First-principles data

1. BaFeTeO$_{6}$ (C2), (001) surface plane, half a plane of Ba termination above O: r2SCAN mean surface energy γ 0.88 J/m², energy of filled surface states above the top of the valence band 0.20 eV, mean tensile surface stress averaged over in-plane directions -0.5 N/m
2. Ti3Fe2Ga3 (P-62m), (10-10) surface, ending in Ga over Fe and, on the other side, ending in TiGa over Ga: r2SCAN mean surface energy γ 1.65 J/m², mean tensile surface stress averaged over in-plane directions 1.7 N/m